Calculated properties

When cubic GaFe$_{2}$Mn (Fm$\bar{3}$m) is calculated with r²SCAN (remark: not the ground state), the DOS within ~0.2 eV of E$_{F}$ is 1.139 states/eV per atom, the mean carrier speed at the Fermi energy is 1.870 10⁵ m/s, the electron spin polarization in an energy window around E$_{F}$ is -41.20 % and the largest atomic spin magnetic moment is 2.316 Bohr magnetons.
We ran GGA-PBEsol on a Lu$_{\mathrm{W}}$ center in tetragonal tungsten(VI) oxide (P4/ncc) (1 of 8 replaced) and found that its M$_{tot}$ per cell is 3 Bohr magnetons and its largest atomic spin magnetic moment is 0.713 Bohr magnetons.
We ran HSE on a (110)-oriented surface of tetragonal CuSc$_{4}$Mg$_{3}$ (P4/mmm) (9.2 Å thin film) (remark: doubtful: it includes the strain energy of another functional's geometry) and found that its surface energy γ is 1.20 J/m².
When a neutral Zn$_{\mathrm{Cu}}$ center (site 1 of 2) in tetragonal ZnCu$_{6}$Pt (P4/mmm) (32-atom supercell, referenced to the pure elements) is calculated with r2SCAN+D3(BJ)-ATM+SOC (remark: doubtful: it includes the strain energy of another functional's geometry), the formation energy is -0.33 eV.
When a (100)-oriented surface of tetragonal Ru$_{2}$Mg$_{2}$P (P4/mbm) (6.0 Å thin film) is calculated with HSEsol (remark: doubtful: it includes the strain energy of another functional's geometry), the surface energy γ is 2.05 J/m².
We ran HSE on the (110) surface of MgScRhPt (F-43m) (6.7 Å film) (remark: doubtful: it includes the strain energy of another functional's geometry) and found that its surface energy γ is 1.57 J/m².
When a neutral V$_{\mathrm{Sc}}$ center (next to 3 As, 2 S and 1 Se) in monoclinic Sc$_{4}$As$_{2}$SeS (P2/m) (32-atom supercell, referenced to the pure elements) is calculated with PET-OMAD-S (machine-learned potential), the formation energy is 2.83 eV.
When trigonal RuLi$_{2}$Br$_{6}$ (P$\bar{3}$1m) is calculated with OFR2 (remark: doubtful: it includes the strain energy of another functional's geometry), the formation energy per atom is -1.06 eV per atom.
We ran HSE06+D3(BJ) on a freestanding sheet of orthorhombic NbGeTe$_{4}$ (Cmc2$_{1}$) (thickness of 2 layers) and found that its work function is 4.66 eV.
We ran r²SCAN on an Al$_{\mathrm{Pt}}$ center in A15 PtV$_{3}$ (Pm$\bar{3}$n) (x_Al = 12.5%) and found that its length of lattice vector a is 4.780 Å, its average distance from the impurity site to the 12 nearest atoms is 2.639 Å and its volume change per atom is -0.184 %.
When Rh substituting for Si (4-fold site) in gamma-Si3N4 (Fd-3m) (16.7% Rh) is calculated with LAK (remark: doubtful: the moment doesn't fit the electron count, so bands are partly filled on this k-mesh), the M$_{tot}$ per cell is 0.760 Bohr magnetons and the largest atomic spin magnetic moment is 0.555 Bohr magnetons.
When the (100) surface of Nb2Ti3C5 (C2/m) (4.4 Å film) is calculated with GGA-PBEsol, the surface energy γ is 4.21 J/m².
When a (100)-oriented surface of monoclinic Al$_{6}$GaAg$_{2}$ (C2/m) (12.7 Å thin film) is calculated with PET-MAD-S 1.6 (machine-learned potential) (remark: doubtful), the surface energy γ is 1.11 J/m².
We ran GGA-PBEsol on a (10$\bar{1}$0)-oriented surface of rhombohedral cesium calcium iodide (CsCaI$_{3}$) (R$\bar{3}$c) (7.5 Å thin film) and found that its calculated electronic band gap is 3.61 eV.
When monoclinic Pt$_{2}$SnS$_{2}$Se$_{4}$ (C2/m) is calculated with r2SCAN+D3(BJ), the V/N is 22.1 Å^3/atom.
When Pb5SSe4 (I4/m) is calculated with GGA-PBEsol (remark: without LO-TO splitting), the highest-frequency Γ mode without LO–TO splitting is 167 cm⁻¹.
We ran vdW-DF-C09 on a neutral V$_{\mathrm{Au}}$ center in trigonal AgAu (P$\bar{3}$m1) (Au-rich limit, 36-atom supercell) (remark: doubtful: it includes the strain energy of another functional's geometry) and found that its formation energy is 1.26 eV.
When a Nb$_{\mathrm{Hf}}$ center in a sheet of ZrHfS$_{2}$Te$_{2}$ (1 of 6 replaced) is calculated with GGA-PBEsol, the work function is 4.99 eV.
When tetragonal In$_{2}$Au$_{7}$MnSb$_{2}$ (I4/mmm) is calculated with r²SCAN (remark: not the ground state), the DOS within ~0.4 eV of E$_{F}$ is 0.390 states/eV per atom, the electron spin polarization in an energy window around E$_{F}$ is -5.07 % and the largest atomic spin magnetic moment is 4.480 Bohr magnetons.
We ran TASK on Cl substituting for Te in a sheet of Si2Te (1 in 8) and found that its calculated occupied-unoccupied gap is 0.000 eV.
We ran SOGGA on Y substituting for Lu in LuCuSi (P63/mmc) (1 in 8) (remark: doubtful: it includes the strain energy of another functional's geometry) and found that its substitution energy E$_{sub}$ is -0.09 eV.
When a (11$\bar{2}$0)-oriented surface of rhombohedral Ge$_{2}$SeTe (R3m) (6.1 Å thin film) is calculated with GGA-PBEsol, the surface energy γ is 0.45 J/m².
When trigonal Al$_{2}$MoZr$_{3}$N$_{2}$ (P3m1) is calculated with r2SCAN+D3(BJ)-ATM, the DOS within ~0.2 eV of E$_{F}$ is 0.368 states/eV per atom.
When Cr5Al (Cmmm) is calculated with BLYP (remark: doubtful), the net magnetic moment μ is 0.44 Bohr magnetons per atom.
We ran rVV10 on I substituting for Br in ThBrCl (P21/m) (1 in 8) and found that its DOS within ~0.4 eV of E$_{F}$ is 0.509 states/eV per atom.
When a (001)-oriented surface of tetragonal TiCeGe (I4/mmm) (7.9 Å thin film) is calculated with GGA-PBEsol, the work function is 2.45 eV.
When a (010)-oriented surface of monoclinic AgLaCaTe$_{3}$ (P2$_{1}$/m) (10.8 Å thin film) is calculated with HISS+SOC, the ionization energy is 5.17 eV.
We ran r²SCAN on the (110) surface of RuCuAl2 (Fm-3m) (8.4 Å film) and found that its work function is 4.79 eV.
We ran r²SCAN on orthorhombic Ru$_{2}$V$_{3}$TiSi$_{4}$ (Amm2) and found that its V/N is 13.6 Å^3/atom.
We ran MACE-MPA-0 (machine-learned potential) on tetragonal VTaP$_{2}$O$_{10}$ (P4mm) and found that its Debye characteristic temperature from elastic data is 487.6 K.
When Pd substituting for Si (site 3 of 3) in 6H-SiC (P63mc) (1 in 24) is calculated with HISS, the calculated occupied-unoccupied gap is 0.052 eV.
We ran PET-OMAD-S (machine-learned potential) on La4Au2Ag3 (P-3m1) and found that its V/N is 24.8 Å^3/atom.